DFT results

| formula | space group | system | theory | remark | result |
|---|---|---|---|---|---|
| PrCuO2 | R-3m | electrons | r2SCAN+SOC | - | Seebeck coefficient at 600 K (doping 1e+18 per cm³) -638 μV/K; Seebeck coefficient at 600 K (doping 1e+19 per cm³) -440 μV/K; Seebeck coefficient at 600 K (doping 1e+20 per cm³) -248 μV/K; Seebeck coefficient at 600 K (doping 1e+21 per cm³) -91 μV/K |
| SrCaZnAs2 | Cmc21 | electrons | r2SCAN+SOC | The undoped crystal's own electrons and holes change the coefficient by 10 μV/K or more up to 10¹⁸ per cm³ at 900 K, and the second set's often at heavier doping and lower temperature too. Those values hang on the gap, and on giving electrons and holes the same relaxation time. r2SCAN usually makes a gap too narrow. HSE06 gives these bands a gap of 1.24 eV | Seebeck coefficient at 600 K (doping 1e+18 per cm³) -496 μV/K; Seebeck coefficient at 600 K (doping 1e+19 per cm³) -301 μV/K; Seebeck coefficient at 600 K (doping 1e+20 per cm³) -131 μV/K |
| BaAlGeF | P4/nmm | negative charge carriers (e⁻) | HSE06+SOC | - | Seebeck coefficient at 600 K (doping 1e+18 per cm³) 34 μV/K; Seebeck coefficient at 600 K (doping 1e+19 per cm³) 33 μV/K; Seebeck coefficient at 600 K (doping 1e+20 per cm³) 23 μV/K; Seebeck coefficient at 600 K (doping 1e+21 per cm³) -29 μV/K |
| Ba5Sb3F | I4/mcm | valence-band holes | r2SCAN+SOC | The undoped crystal's own electrons and holes change the coefficient by 10 μV/K or more up to 10¹⁸ per cm³ at 900 K, and the second set's often at heavier doping and lower temperature too. Those values hang on the gap, and on giving electrons and holes the same relaxation time. r2SCAN usually makes a gap too narrow. HSE06 gives these bands a gap of 0.95 eV | Seebeck coefficient at 600 K (doping 1e+18 per cm³) 521 μV/K; Seebeck coefficient at 600 K (doping 1e+19 per cm³) 328 μV/K; Seebeck coefficient at 600 K (doping 1e+20 per cm³) 157 μV/K; Seebeck coefficient at 600 K (doping 1e+21 per cm³) 38 μV/K |
| SbB2O4F | P32 | valence-band holes | r2SCAN+SOC | - | Seebeck coefficient at 600 K (doping 1e+18 per cm³) 752 μV/K; Seebeck coefficient at 600 K (doping 1e+19 per cm³) 554 μV/K; Seebeck coefficient at 600 K (doping 1e+20 per cm³) 357 μV/K; Seebeck coefficient at 600 K (doping 1e+21 per cm³) 169 μV/K |
| VP2 (vanadium diphosphide) | C2/m | valence-band holes | r2SCAN+SOC | The undoped crystal's own electrons and holes change the coefficient by 10 μV/K or more up to 10²¹ per cm³ at 300 K, up to 10²¹ at 600 K and up to 10²¹ at 900 K, and the second set's often at heavier doping and lower temperature too. Those values, of which some even have their sign reversed, hang on the overlap, and on giving electrons and holes the same relaxation time. r2SCAN can close a real gap. HSE06 gives these bands no gap | Seebeck coefficient at 600 K (doping 1e+18 per cm³) -10 μV/K; Seebeck coefficient at 600 K (doping 1e+19 per cm³) -9 μV/K; Seebeck coefficient at 600 K (doping 1e+20 per cm³) -1 μV/K; Seebeck coefficient at 600 K (doping 1e+21 per cm³) 50 μV/K |
| CaHf(PO4)2 | C2/m | negative charge carriers (e⁻) | HSE06+SOC | - | Seebeck coefficient at 600 K (doping 1e+18 per cm³) -646 μV/K; Seebeck coefficient at 600 K (doping 1e+19 per cm³) -448 μV/K; Seebeck coefficient at 600 K (doping 1e+20 per cm³) -257 μV/K; Seebeck coefficient at 600 K (doping 1e+21 per cm³) -106 μV/K |
| Mg5Pd10Si16 | F-43m | negative charge carriers (e⁻) | r2SCAN+SOC | The undoped crystal's own electrons and holes change the coefficient by 10 μV/K or more up to 10²¹ per cm³ at 300 K, up to 10²¹ at 600 K and up to 10²¹ at 900 K, and the second set's often at heavier doping and lower temperature too. Those values hang on the overlap, and on giving electrons and holes the same relaxation time. HSE06 gives these bands no gap | Seebeck coefficient at 600 K (doping 1e+18 per cm³) -51 μV/K; Seebeck coefficient at 600 K (doping 1e+19 per cm³) -51 μV/K; Seebeck coefficient at 600 K (doping 1e+20 per cm³) -54 μV/K; Seebeck coefficient at 600 K (doping 1e+21 per cm³) -46 μV/K |